First-principles data

Formula; Space group; Method; Result
HgNiF6; No. 148; r2SCAN+U; "nearest neighbours (Ni–F) 1.78 Å; nearest neighbours (Hg–F) 2.29 Å"
La2In5Sn; No. 55; DFT-r2SCAN; "nearest neighbours (La–Sn) 3.31 Å; nearest neighbours (In–In) 3.33 Å"
MgTiCu4Al2; No. 123; DFT-r2SCAN; "nearest neighbours (Cu–Al) 2.57 Å; nearest neighbours (Ti–Cu) 2.57 Å; nearest neighbours (Mg–Cu) 2.64 Å"
Nb12AuAl3; No. 47; DFT-r2SCAN; "nearest neighbours (Nb–Nb) 2.54 Å; nearest neighbours (Nb–Al) 2.88 Å; nearest neighbours (Nb–Au) 2.90 Å"
FeTi5N6; C2/m; DFT-r2SCAN; "nearest neighbours (Ti–N) 2.09 Å; nearest neighbours (Fe–N) 2.15 Å"
ordered Mg0.5Cd0.5Se; No. 122; r2SCAN+rVV10; "nearest neighbours (Mg–Se) 2.56 Å; nearest neighbours (Cd–Se) 2.65 Å"
NaTl2YCl6; R-3; r2SCAN+rVV10; "nearest neighbours (Y–Cl) 2.62 Å; nearest neighbours (Na–Cl) 2.71 Å; nearest neighbours (Tl–Cl) 3.17 Å"
Nb2Ru5Si; No. 55; DFT-r2SCAN; "nearest neighbours (Ru–Si) 2.51 Å; nearest neighbours (Nb–Ru) 2.63 Å"
SrMgZn; No. 129; DFT-r2SCAN; "nearest neighbours (Mg–Zn) 2.88 Å; nearest neighbours (Sr–Zn) 3.38 Å"
Hf3CuC; No. 63; DFT-r2SCAN; "nearest neighbours (Hf–C) 2.26 Å; nearest neighbours (Hf–Cu) 2.70 Å"
Sc3PtC; No. 221; DFT-r2SCAN; "nearest neighbours (Sc–C) 2.21 Å; nearest neighbours (Sc–Pt) 3.13 Å"
Pd2InAl; P21; DFT-r2SCAN; "nearest neighbours (Pd–Al) 2.56 Å; nearest neighbours (Pd–In) 2.68 Å"